Task: estimate the r²SCAN ΔSCF on r²SCAN+rVV10 geometries result for a surface Mg atom (bonded to 5 O, and to F of the adsorbate; 0.2 Å above the adsorbate-free surface's top heavy atom; one of 2 alike) beside reacted NF3 (split into FN (on Mg and O) and 2 × F (on Mg)) on bare MgO (100) substrate (adsorption density 0.71 nm⁻²) (remark: its lab check passed, but had no case like this; its calibration, in a metal, may not carry over; other products may be lower).
Answer: Mg 2p3/2 core-level binding energy (CLBE, from the surface's pre-adsorption vacuum level, aligned to one measured peak) 53.70 eV

Task: estimate the r²SCAN on HSE06 geometries result for Si_Hf–Sr_Hf in monoclinic HfO2 [P2_1/c, no. 14] (charge -1, spin 1/2, about C1 symmetry, nucleus: Hf with 7 O at 1.99 to 2.27 Å, 2.16 Å from the atom with the most spin) (remark: this charge is never the stable one).
Answer: N↑ − N↓ in the atom's Voronoi cell -0.012 electrons

Q: What does PBEsol on HSE06 geometries give for the Ta_i defect in 4H-CSi [P6_3mc, no. 186] (4H polytype, charge +2, spin 1/2, about Cs symmetry, nucleus: Si with 3 C at 1.76 to 1.92 Å and 1 Ta at 2.26 Å, 2.26 Å from the atom with the most spin) (remark: the isotropic part lacks core polarization)?
A: The Fermi-contact hyperfine coupling a for silicon-29 is 4.39 MHz and the axial spin-dipolar term b of the ²⁹Si A-tensor (A∥ = a_iso + 2b) is 1.69 MHz.

Q: What does HISS give for N on Si's site with added H near the interface of SiO2 on Si(001) (model 2) (0.8 Å into the amorphous SiO2 from interface 1) (remark: one site in one model; includes a wider rearrangement of the stack; its rebonding leaves an atom further out short of a bond; its depth differs with its charge; not checked against measurements)?
A: The Eb(H) at constant q = +1 (vs. free H atom, Eb > 0 means bound) is 2.38 eV, the binding energy referenced to a single H atom in vacuum (p-type limit with EF at the Si VBM, positive for exothermic binding) is 3.21 eV and the E_bind (isolated H atom reference, EF = EV + Eg/2 of Si, > 0 if bound) is 3.92 eV.

Task: estimate the HSE result for the Rh_i defect in corundum (Al2O3) (ground-state configuration in each charge state) (remark: not checked against measurements).
Answer: ΔE_form at ε_vol = -1.5% (hydrostatic), q = +3, EF at VBM 446 meV, ΔE_form at ε_vol = +1.5% (hydrostatic), q = +3, EF at VBM -430 meV, change in defect formation energy at -2% biaxial strain in the (001) plane for charge state +3, with the Fermi level at the VBM 640 meV, change in defect formation energy at +2% biaxial strain in the (001) plane for charge state +3, with the Fermi level at the VBM 23 meV, ΔE_form (-1% strain, uniaxial stress ∥ [100], q = +3, EF at VBM, most stable orientation) 114 meV and ΔE_form (+1% strain, uniaxial stress ∥ [100], q = +3, EF at VBM, most stable orientation) 5 meV

Task: estimate the GGA-PBEsol result for hexagonal OZn [P6_3mc, no. 186] (wurtzite-type, shear along [1-100] on (0001) superimposed on a constant 8 GPa hydrostatic pressure, other stresses relaxed, stress and strain excluding the hydrostatic preload).
Answer: Cauchy shear stress at 21% shear strain 5.09 GPa, Cauchy shear stress at 24.5% shear strain 5.51 GPa, Cauchy shear stress at 28% shear strain 5.79 GPa, Cauchy shear stress at 31.5% shear strain 5.91 GPa and Cauchy shear stress at 35% shear strain 5.71 GPa

Task: estimate the PBEsol on r²SCAN geometries result for vacancy-assisted Zn migration in hexagonal Pd2Si [P-62m, no. 189] (occupying the Pd lattice site, associated with a missing Pd atom) (remark: not checked against measurements; activation energies built on it missed their lab check).
Answer: Em in the (001) plane 1.26 eV, Em (3D), upper bound 1.45 eV and maximum saddle-point energy of the dopant-moving jumps, with the lowest dopant–vacancy pair as zero 0.36 eV

Q: What does GGA-PBEsol give for the band of the bend of SiH bonded to two Cl and Ge (the higher in wavenumber of 2 such; one mode per cell) at the reacting site after the step SiHCl3(g) → SiHCl2* + Cl* (at two bonded surface atoms (bare Ge and bare Ge)) on otherwise H-covered Si(110) (1.3 nm² cell) (remark: the product may have lower forms)?
A: The harmonic frequency ω is 741 cm^-1.

Q: What does r²SCAN+rVV10 give for the reaction GaMe3 → GaMe2* + Me* (dissociative adsorption) on bare (-111) surface of monoclinic ZrO2 (cell area 1.33 nm²) (remark: the saddle may be that of another motion; charges from the smooth valence density)?
A: The Bader charge QB (reacting Zr, TS) is 2.60 e, the Bader charge QB (reacting O, TS) is -1.30 e, the Bader charge QB (reacting Ga, TS) is 1.43 e and the Bader charge QB (reacting C, TS) is -0.38 e.

Q: What does B3LYP-D4/C-PCM give for Si-Si scission by HF(aq) (Si model cluster: Si(SiH3)(OH)2-SiH3) (no further explicit solvent waters, etchant at 1 M, direct pathway, no adduct) (remark: this method missed its lab check)?
A: The ΔG(lower → upper point) at T = 25 °C using the barrier-determining pair from ωB97M-V is 155.3 kJ mol⁻¹.

Q: What does r²SCAN on HSE06 geometries give for the Cr_Al defect in wurtzite AlN [P6_3mc, no. 186] (charge +2, spin 1/2, about Cs symmetry, nucleus: Al with 4 N at 1.86 to 1.99 Å, 3.11 Å from the atom with the most spin, mean of 4 alike) (remark: the isotropic part lacks core polarization)?
A: The isotropic component of the aluminum-27 hyperfine interaction is 14.9 MHz and the ²⁷Al dipolar hyperfine coupling b (A∥ = a_iso + 2b) is 1.47 MHz.

Task: estimate the LAK on r²SCAN geometries result for an O atom (bonded to 1 In and 3 Zn; 2.28 Å from the defect) at interstitial H (charge +1; as a hydroxyl; nearest metals Zn at 2.4 Å, Zn at 2.4 Å, Zn at 2.5 Å, Zn at 2.8 Å and Zn at 2.8 Å) in amorphous In-Zn mixed oxide with a molar In-to-Zn ratio of 1:5 (remark: such values missed their lab check; a learned potential made the glass).
Answer: nuclear quadrupole coupling constant C_Q of ¹⁷O -2.64 MHz

Q: What does r²SCAN+rVV10 + harmonic transition-state theory on rescaled rev-vdW-DF2 geometries and vibrations give for O migration toward the Al/Ir-terminated (110) face of IrAl from just beneath it (O adlayer at 5.9 at./nm² (3 at./cell), only the most weakly held atom starting below the surface, from its energetically preferred site within a depth of 2.15 Å to its preferred surface site) (remark: not checked against measurements; metastable, as a structure with another adatom moved lies lower; rough, as the saddle is mainly a motion of other atoms; the saddle leads to a state with another adatom moved)?
A: The log10 of the rate coefficient in 1/s at 200 °C is 11.9, the log10 of the rate coefficient in 1/s at 300 °C is 12.1 and the log10 of the rate coefficient in 1/s at 400 °C is 12.2.

Q: What does rev-vdW-DF2 give for adsorbed RuCl2(CO)3 on Ru(0001) with preadsorbed B at 23.9 atoms/nm² (supercell area of 1.59 nm²) (remark: this method missed its lab check on clean surfaces; an adsorbed state may be short-lived; the search may have missed a lower arrangement of the layer)?
A: The adsorption energy, with more negative values meaning stronger binding is -2.79 eV.

Task: estimate the DD-RSH-CAM result for the Ni_Al defect in monoclinic Al7BN8 [Cm, no. 8] (ordered alloy, Wyckoff position 4b, coordinated by 4 N at an average distance of 1.90 Å) (remark: less sure for a partly filled d or f shell; a charge may not be stable; this method missed its lab check).
Answer: (3+/2+) charge transition level above the VBM 0.13 eV and (3+/2+) charge transition level below the CBM 5.76 eV

Task: estimate the ωB97M-V without VV10//ωB97X-D3(BJ) result for gaseous SbMe2(NiPr2) (name: (diisopropylamido)dimethylantimony) (remark: not checked against measurements).
Answer: average static electronic dipole polarizability 22.5 Å³

Task: estimate the ωB97M-V/SMD//B3LYP-D4 result for the aqueous-phase oxidation of Si(SiH3)F2-SiH3 (a model cluster for silicon) by HO2⁻ at the Si-Si bond (1 further explicit water, etchant at 1 mol/L, an alternative to the lowest path found, multistep oxidation) (remark: this method missed its lab check; rough, as a constrained structure stands in for a saddle; with so few waters the barrier may be far off).
Answer: maximum Gibbs energy rise from the reactants or any minimum to a later transition state at 25 °C 27.3 kJ mol⁻¹

Task: estimate the B3LYP-D4/C-PCM result for the intermediate in the aqueous oxidation of the Si-H bond of Si(SiH3)F2-H (a cluster model of silicon) by H2O2 with HCl (3 further explicit waters, etchant at 1 mol/L, its parts already together, multistep oxidation; at this point: adduct).
Answer: Si–H(leaving group) distance 1.485 Å, Si–O bond distance (new bond) 1.881 Å and angle between the newly formed bond and the leaving-group bond 81 deg

Q: What does HSE06 on r²SCAN+rVV10 geometries give for a parallel bilayer of GaSe-type AlTe in AbbA BccB stacking (registry given bottom first, anions in caps) (remark: not checked against measurements)?
A: The ΔV (electrostatic potential averaged over atomic sites, top layer − bottom layer) is -20.5 mV.

Q: What does HSE06+D3(BJ) give for a V_O–2F complex near the a-Al2O3/monolayer MoS2 interface (depth in a-Al2O3 = 1.5 Å, relative to interface 1) (remark: one site in one model)?
A: The net spin magnetic moment in charge state 0 is 0.00 Bohr magnetons.

Task: estimate the r²SCAN-D4/SMD//B3LYP-D4 result for hydrolysis of the Si–O bond in the SiO2 cluster model Si(OSiH3)(OH)2-OH by H2O in aqueous solution (3 additional explicit water molecules, pure water, associative pathway, not the lowest one found) (remark: this method missed its lab check).
Answer: maximum Gibbs energy rise from the reactants or any minimum to a later transition state at 25 °C 71.0 kJ mol⁻¹

Q: What does PBEsol on HSE06 geometries give for Sn on Hf's site in HfSiO4 [I41/amd] (charge +1, spin 1/2, about C1 symmetry, nucleus: Si with 4 O at 1.61 to 1.66 Å, 2.94 Å from the atom with the most spin)?
A: The N↑ − N↓ in the atom's Voronoi cell is -0.003 electrons.

Task: estimate the r²SCAN-D4/SMD//B3LYP-D4 result for the aqueous-phase H2O2/HCl oxidation of the Si–Si bond in a SiH(SiH3)(OH)-SiH3 cluster representing silicon (stepwise oxidation mechanism, with 3 additional explicit waters, etchant as a preformed complex at 1 M) (remark: this method missed its lab check).
Answer: Gibbs free energy of association of the separated reactants into the reactant complex at 25 °C 11.5 kJ mol⁻¹, Gibbs free energy of the first transition state (Si-O bond formation and 2 H transfers) relative to the separated reactants at 25 °C 48.5 kJ mol⁻¹, ΔG(INT) vs. separated reactants (adduct, 25 °C) 41.2 kJ mol⁻¹, Gibbs energy of the second transition state relative to the separated reactants (2 Si-O bonds form, Si-Si breaks, O-O breaks and H transfer, 25 °C) 74.3 kJ/mol and Gibbs free energy of the product complex relative to the separated reactants at 25 °C -511.6 kJ mol⁻¹

Q: What does LC-ωPBE-D3(BJ)/SMD//B3LYP-D4 give for the Si–Ge bond-breaking reaction in the etching of SiGe by aqueous OH⁻ with N(CH3)4⁺, modeled by the Si(GeH3)2(OH)-GeH3 cluster (1 M pre-complexed etchant, +3 explicit H2O, associative route) (remark: this method missed its lab check; the change with temperature is unreliable; ωB97M-V's barriers for Ge and SiGe are far above those from measured etch rates)?
A: The log10(k_Eyring/s⁻¹) per bond at 80 °C with 1 mol/L pre-associated etchant is 3.7.